Simulation summary

BaMnPbSb in No. 44 by MACE-MPA-0 (machine-learned potential) -> bulk modulus B0 36 GPa
Hf2GeSiO8 in No. 12 by SevenNet-l3i5 (machine-learned potential) -> bulk modulus B0 222 GPa
diamond cubic Sn by DFT-r2SCAN -> bulk modulus B0 43 GPa [experiment: bulk modulus 42.6 GPa (α (diamond cubic))]
HfTi4Nb2N7 in R3m by MACE-MPA-0 (machine-learned potential) -> bulk modulus B0 270 GPa